Calculated properties

MoN (Pnma), interstitial Be by r2SCAN meta-GGA (remark: not checked against measurements; the perfect host can distort, which makes this less sure) -> heat of solution of Be from bulk beryllium 2.02 eV
GeSe glass, one He atom, most stable site in a single supercell, center 3.37 Å from the nearest unperturbed host atom, shortest guest–host distance d(He–Se) = 3.42 Å by r2SCAN+rVV10 (remark: not checked against measurements; a learned potential made the glass) -> insertion energy (from the gas phase, negative when bound) -0.02 eV, zero-point energy correction to the solution energy 0.02 eV
amorphous Hf2Si2O5N2 with one added Ni atom, defect charge +2, EF at mid-gap, mean over cells (lowest-energy site in each) by r2SCAN meta-GGA (remark: not checked against measurements; a learned potential made the glass) -> insertion energy relative to bulk Ni 1.41 eV, solution energy relative to a free nickel atom -3.18 eV
amorphous TiB2 with one added Al atom, initially placed in the largest voids and relaxed, averaged over sites by r2SCAN meta-GGA (remark: not checked against measurements; a learned potential made the glass; the glass settled further at some sites; an estimate, as the glass settled further at some sites) -> insertion energy relative to bulk Al 0.15 eV
VN (P-6m2), molybdenum atom occupying a vanadium lattice site (Mo_V), rich limits from the elemental reference phases or the onset of spontaneous vacancy formation, neglecting secondary compound phases by RPBE on r2SCAN geometries (remark: not checked against measurements) -> solution energy of Mo under V-rich conditions, relative to bulk Mo 1.14 eV, solution energy of Mo under N-rich conditions, relative to bulk Mo -0.80 eV
Mo2N (I41/amd), bismuth atom occupying a nitrogen lattice site (Bi_N) by PBEsol on r2SCAN geometries (remark: not checked against measurements; the host's order may not be its lowest; the perfect host can distort, which makes this less sure) -> solution energy of Bi relative to bulk Bi and N2 10.65 eV
Ti5Si3 (P63/mcm), chromium atom occupying a silicon lattice site (Cr_Si), rich limits from the elemental reference phases or the onset of spontaneous vacancy formation, neglecting secondary compound phases by RPBE on r2SCAN geometries (remark: not checked against measurements) -> solution energy of Cr under Ti-rich conditions, relative to bulk Cr 0.92 eV, solution energy of Cr under Si-rich conditions, relative to bulk Cr 2.92 eV
Ti2N (P42/mnm), palladium atom occupying a titanium lattice site (Pd_Ti), rich limits from the elemental reference phases or the onset of spontaneous vacancy formation, neglecting secondary compound phases by PBEsol on r2SCAN geometries (remark: not checked against measurements) -> solution energy of Pd under Ti-rich conditions, relative to bulk Pd 2.78 eV, solution energy of Pd under N-rich conditions, relative to bulk Pd 0.57 eV
Nb4N3 (I4/mmm), Ir on Nb's site, the lowest of the inequivalent sites, rich limits set by the pure elements or spontaneous vacancies, ignoring other compounds by optB86b-vdW on r2SCAN geometries (remark: not checked against measurements) -> solution energy of Ir under Nb-rich conditions, relative to bulk Ir 3.13 eV, solution energy of Ir under N-rich conditions, relative to bulk Ir 1.12 eV
Mo2C (Pbcn), calcium atom occupying a molybdenum lattice site (Ca_Mo), rich limits from the elemental reference phases or the onset of spontaneous vacancy formation, neglecting secondary compound phases by r2SCAN meta-GGA (remark: not checked against measurements) -> solution energy of Ca under Mo-rich conditions, relative to bulk Ca 1.63 eV, solution energy of Ca under C-rich conditions, relative to bulk Ca 1.38 eV
W2N (I41/amd), palladium atom occupying a nitrogen lattice site (Pd_N) by RPBE on r2SCAN geometries (remark: not checked against measurements; the host's order may not be its lowest) -> solution energy of Pd relative to bulk Pd and N2 5.47 eV
TiSi2 (Cmcm), yttrium atom occupying a titanium lattice site (Y_Ti), rich limits from the elemental reference phases or the onset of spontaneous vacancy formation, neglecting secondary compound phases by r2SCAN meta-GGA (remark: not checked against measurements) -> solution energy of Y under Ti-rich conditions, relative to bulk Y 1.02 eV, solution energy of Y under Si-rich conditions, relative to bulk Y -0.39 eV
Os (P63/mmc), F trapped at a vacancy, F next to 3 Os, including the vacancy's formation, F taken from F2 gas by r2SCAN+rVV10 on rescaled r2SCAN geometries (remark: not checked against measurements) -> dissolution energy neglecting zero-point vibrations 2.98 eV, solution energy including r2SCAN zero-point energy 3.01 eV
MoP (P-6m2), silver atom occupying a phosphorus lattice site (Ag_P) by optB86b-vdW on r2SCAN geometries (remark: not checked against measurements) -> dissolution energy of Ag with elemental bulk Ag and P as reference states 3.90 eV
IrAl (Pm-3m), Cu on Ir's site by PBEsol on r2SCAN geometries (remark: not checked against measurements; may not be converged with the cell's size) -> dissolution energy of Cu with elemental bulk Cu and Ir as reference states 1.15 eV
NbN (P-6m2), V_N–F complex, F coordinated by 6 Nb and 8 N, vacancy formation energy included, F referenced to F2 gas and removed N to elemental N by RPBE on rescaled r2SCAN geometries (remark: not checked against measurements) -> dissolution energy neglecting zero-point vibrations 1.37 eV, solution energy including r2SCAN zero-point energy 1.41 eV
amorphous MgAl2O4 with one added Ni atom, defect charge -1, EF at mid-gap, mean over cells (lowest-energy site in each) by r2SCAN+rVV10 on r2SCAN geometries (remark: not checked against measurements; a learned potential made the glass) -> insertion energy relative to bulk Ni 4.23 eV, solution energy relative to a free nickel atom -0.61 eV
an extra Co atom in amorphous La2Hf2O7, charge +3, Fermi level at mid-gap, mean over cells' lowest sites by r2SCAN meta-GGA (remark: not checked against measurements; a learned potential made the glass; the glass settled further in some cells) -> insertion energy relative to bulk Co 1.76 eV, solution energy relative to a free cobalt atom -2.86 eV
Ni2Si (Pnma), bromine at an interstitial site (Br_i), energetically most favorable site, Br supplied by HBr precursor, H2 given off by RPBE on rescaled r2SCAN geometries (remark: not checked against measurements; the whole cell distorts with the interstitial, so it may depend much on the cell's size; the small cell strains the interstitial, raising its energy) -> dissolution energy neglecting zero-point vibrations 7.56 eV, solution energy including r2SCAN zero-point energy 7.56 eV
Ta (Im-3m), interstitial Fe by r2SCAN meta-GGA (remark: not checked against measurements) -> heat of solution of Fe from bulk iron 3.10 eV
additional Sn atom in carbon-doped oxide (SiCOH) with one methyl per Si atom, defect charge +2, EF at mid-gap, mean over cells (lowest-energy site in each) by DD-PBE0 on r2SCAN geometries (remark: not checked against measurements; the glass is a bond-switching model) -> solution energy relative to a free tin atom 0.49 eV
Ni3Si (Pm-3m), phosphorus at an interstitial site (P_i), energetically most favorable site, gaseous P2 as the P reservoir by PBEsol on rescaled r2SCAN geometries (remark: not checked against measurements; the small cell strains the interstitial, raising its energy) -> dissolution energy neglecting zero-point vibrations 1.67 eV, solution energy including r2SCAN zero-point energy 1.72 eV
Ti2CN (I41/amd), interstitial V, an ordered alloy by optB86b-vdW on r2SCAN geometries (remark: not checked against measurements) -> heat of solution of V from bulk vanadium 7.17 eV
HfB2 (P6/mmm), nickel at an interstitial site (Ni_i) by r2SCAN meta-GGA (remark: not checked against measurements; may not be converged with the cell's size; it pushes an atom of B off its site) -> heat of solution of Ni from bulk nickel 6.15 eV